DFT (r2SCAN) gives manganese metal (space group Cmcm, no. 63) a plasma frequency of 4.32 eV, a square root of the mean-square Fermi velocity of 3.75 ×10⁵ m/s, a λ × ρ0 of 10.9 ×10⁻¹⁶ Ω m², a minimum plasma frequency of 3.38 eV, a highest plasma frequency ωp in any direction of 5.60 eV and a resistivity scaling figure of merit ρλ for the best axis of 7.63 ×10⁻¹⁶ Ω m². DFT (r2SCAN) gives MnPd9Sn2 (space group P4/mmm, no. 123) a plasma frequency of 3.43 eV, a square root of the mean-square Fermi velocity of 3.47 ×10⁵ m/s, a λ × ρ0 of 17.1 ×10⁻¹⁶ Ω m², a minimum plasma frequency of 3.30 eV, a highest plasma frequency ωp in any direction of 3.49 eV and a resistivity scaling figure of merit ρλ for the best axis of 16.9 ×10⁻¹⁶ Ω m². DFT (r2SCAN) gives ordered Ni3Ga0.5Al0.5 (space group P4/mmm, no. 123) a plasma frequency of 4.11 eV, a square root of the mean-square Fermi velocity of 3.80 ×10⁵ m/s, a λ × ρ0 of 12.6 ×10⁻¹⁶ Ω m², a minimum plasma frequency of 3.96 eV, a highest plasma frequency ωp in any direction of 4.19 eV and a resistivity scaling figure of merit ρλ for the best axis of 12.3 ×10⁻¹⁶ Ω m². r2SCAN+U+rVV10 gives titanium(I) fluoride (space group P3m1, no. 156) a plasma frequency of 0.64 eV, a square root of the mean-square Fermi velocity of 1.21 ×10⁵ m/s, a λ × ρ0 of 153 ×10⁻¹⁶ Ω m², a minimum plasma frequency of 0.01 eV, a highest plasma frequency ωp in any direction of 0.78 eV and a resistivity scaling figure of merit ρλ for the best axis of 102 ×10⁻¹⁶ Ω m².